formula	space group	system	functional	remark	⁹¹Zr isotropic hyperfine coupling constant [MHz]
HfZrO4	Pc	W on Hf's site next to interstitial O, polar orthorhombic phase, Hf and Zr in alternate (001) planes, charge -1, spin 1/2, about C1 symmetry, nucleus: Zr with 7 O at 2.05 to 2.28 Å, 3.48 Å from the atom with the most spin	r²SCAN on HSE06 geometries	hardly checked against measurements for such a metal; the isotropic part is numerically unsure by about 3 MHz; the isotropic part lacks core polarization; in a test radical the isotropic part was over 25% off the all-electron value	-11.9
monoclinic ZrO2	P21/c	F on O's site next to N on O's site, charge +1, spin 1/2, on the O site with 3 Zr at a mean 2.09 Å and the O site with 3 Zr at a mean 2.09 Å, about C1 symmetry, nucleus: Zr with 6 O at 2.06 to 2.30 Å and 1 N at 2.15 Å, 2.15 Å from the atom with the most spin	PBEsol on HSE06 geometries	this charge is never the stable one; the isotropic part is numerically unsure by about 3 MHz; the isotropic part lacks core polarization	11.6